First-principles data

Crystal  Space group  Case  Theory  Remark  Defect formation enthalpy ΔHf [eV]
ordered Ga0.25Al0.75N  Pmc21, No. 26  neutral interstitial H atom, 32-atom cell, from the pure elements  PET-OMat-S (machine-learned potential)  -  2.18
alpha-CaAlF5  -  neutral missing F atom (site 1 of 3), 28-atom cell, from the pure elements  optB88-vdW  doubtful: it includes the strain energy of another functional's geometry  6.88
Ga2AlN3  P3m1  neutral Ga vacancy (site 1 of 4), 48-atom cell, from the pure elements  PBEsol+D3(BJ)  doubtful: it includes the strain energy of another functional's geometry  7.87
AgAuO  Cmme, No. 67  neutral Au-on-Ag antisite, 24-atom cell, from the pure elements  GGA-PBEsol  -  0.40
MgZnO2  Pmc21  neutral Mg vacancy, 32-atom cell, from the pure elements  GGA-PBEsol  -  8.33
B3P2As  I-4m2, No. 119  neutral missing B atom (next to 2 As and 2 P), 30-atom cell, from the pure elements  AM05  doubtful: it includes the strain energy of another functional's geometry  3.06
ordered Ga0.5Al0.5N  C222, No. 21  neutral missing Al atom, under -1.5% of biaxial strain in the (110) plane ({100} on the underlying cubic axes), 32-atom cell, from the pure elements  GGA-PBEsol  -  9.42
6H-ZnS  P63mc, No. 186  neutral missing S atom (site 2 of 3), 36-atom cell, Zn-rich  revPBE+D3  doubtful: it includes the strain energy of another functional's geometry  2.29